First-principles data

Formula, Space group, System, Method, Result
Sc3CuGa5, P-62m, -, DFT (PBEsol), density of states within about 0.2 eV of the Fermi level 0.442 states/eV per atom; shear modulus (Hill average) 54.32 GPa; Young's modulus (Hill average) 137.3 GPa; elastic constant C11 146.5 GPa; elastic constant C12 76.93 GPa; elastic constant C13 64.58 GPa
Al4N2PAs, P3m1, on the lattice of Ga4N2PAs, DFT (PBEsol), density of states within about 0.2 eV of the Fermi level 0.074 states/eV per atom
θ-TaN, -, -1.5% biaxial strain in the (10-10) plane, r2SCAN+SOC, "density of states within about 0.2 eV of the Fermi level 0.021 states/eV per atom; energy relative to the unstrained cell 13.01 meV/atom; mean in-plane stress, positive in tension -13.30 GPa"
Zr2Se, P-3m1, -, DFT-LDA, density of states within about 0.2 eV of the Fermi level 0.394 states/eV per atom; mean Fermi velocity 3.262 10⁵ m/s
MgAgIn, F-43m, -, optPBE-vdW, density of states within about 0.2 eV of the Fermi level 0.422 states/eV per atom; mean Fermi velocity 10.48 10⁵ m/s; shear modulus (Hill average) 13.18 GPa; Young's modulus (Hill average) 36.20 GPa; elastic constant C11 63.30 GPa; elastic constant C12 39.93 GPa
HfRu2Sb2, I4/mmm, -, HSE06 hybrid DFT, density of states within about 0.2 eV of the Fermi level 0.360 states/eV per atom
MgTiPdIn, P4mm, on the lattice of MgTiCuIn, HSE06 hybrid DFT, density of states within about 0.2 eV of the Fermi level 0.499 states/eV per atom; mean Fermi velocity 5.042 10⁵ m/s
Pb2GeSi7, Imm2, -, r2SCAN meta-GGA, density of states within about 0.2 eV of the Fermi level 0.044 states/eV per atom; shear modulus (Hill average) 46.87 GPa; Young's modulus (Hill average) 115.7 GPa; Poisson's ratio (Hill average) 0.234; longitudinal speed of sound in a polycrystal 5.309 km/s; transverse speed of sound in a polycrystal 3.127 km/s